Computed values

formula & system & functional & remark & initial-state Bader charge of C (no core hole) [e] & Bader charge on core-ionised C, counting the hole's positive charge [e] & Bader electrons gained by the adsorbate upon core-hole creation (overestimates the charge transfer) & range (max − min) of C 1s shifts over like atoms in the initial-state approximation [eV] \\
\hline
α-cristobalite SiO$_{2}$(101) surface with 4.9 single silanol groups per nm² & C atom (in C10H15Sr; bonded to 3 H and C; one of 5 alike) of reacted Sr(C5Me5)2 (split into C10H15Sr (on O) and C10H16 (with H from the slab, with no bond to the surface)), coverage 0.61 × 10¹⁴ cm⁻² & r2SCAN on r2SCAN+rVV10 geometries & other products may be lower & 0.02 & -1.11 & 0.05 & 0.26 \\